RPBE predicts that a single Zr atom adsorbed on the (001) surface (Si/Zr termination) of C49-structured ZrSi2 (bulk-terminated surface) (remark: the same calculation in r2SCAN missed its lab check on pure metals' adatoms; its lowest form is Zr on Si's site plus Si adatom; a lower path may exist; uses lower magnetic states in which it wasn't relaxed; this ideal face wouldn't be stable in equilibrium) has a barrier height for diffusion across [100] (lowest metastable state on the path taken as zero) of 2.99 eV and a TS energy across [100] relative to the unreconstructed defect of 2.99 eV. PBEsol gives the Ti vacancy on Si-terminated C49 TiSi2(021) (bulk-terminated surface) (remark: the same calculation in r2SCAN missed its lab check on pure metals' adatoms; its lowest form is Si vacancy plus Ti vacancy plus Si adatom; a lower path may exist; another, rearranged cut of this plane is lower; this ideal face wouldn't be stable in equilibrium) a barrier height for diffusion across [100] (lowest metastable state on the path taken as zero) of 2.59 eV and a TS energy across [100] relative to the unreconstructed defect of 2.48 eV. r2SCAN predicts that Ni_Al-V_Al pair in Ni2Al3 in P-3m1, no. 164 (remark: this method missed its lab check on diffusion in compounds; its lowest form is Ni vacancy plus 2 × Ni on Al's site; a lower path may exist) has a diffusion barrier along [001] with the lowest metastable state along the pathway as the energy zero of 1.13 eV and a transition-state energy for migration along the c axis, referenced to the unreconstructed defect of 1.21 eV. PBEsol predicts that Ru_Si-V_Si pair in Ru2Si in Pnma, no. 62 (remark: the same calculation in r2SCAN missed its lab check on diffusion in compounds; its lowest form is Ru vacancy plus 2 × Ru on Si's site; a lower path may exist) has a migration energy along b, referenced to the lowest-energy metastable state on the migration path of 3.26 eV, an energy of the saddle point for b-axis diffusion above the unreconstructed defect configuration of 3.18 eV, a migration barrier along c of 3.89 eV, an activation enthalpy for diffusion parallel to c, ΔHf + ΔHm, at stoichiometry and 300 °C of 7.17 eV, a diffusion barrier along [001] with the lowest metastable state along the pathway as the energy zero of 3.64 eV and a transition-state energy for migration along the c axis, referenced to the unreconstructed defect of 3.31 eV.